First-principles data

Formula & Space group & System & Functional & Bulk modulus [GPa] \\
\hline
orthorhombic Fe$_3$CuAl$_2$ & No. 38 & - & GGA-PBEsol & 167 \\
ε-titanium monoxide & - & no spin & r²SCAN+U & 227 \\